We ran DFT-r2SCAN on tetragonal YAg$_4$Zn$_2$ (I4/mmm) and found that its modulus of elasticity in shear is 21.9 GPa, its elastic modulus (E) is 61.1 GPa, its Poisson's ratio is 0.39, its theoretical density is 8.55 g/cm^3, its B is 95.4 GPa and its universal anisotropy is 2.0.
We ran DFT-r2SCAN on HfNb2B6 (P6/mmm) and found that its average Bader charge of Hf is 1.71 e, its average Bader charge of Nb is 1.39 e and its average Bader charge of B is -0.75 e.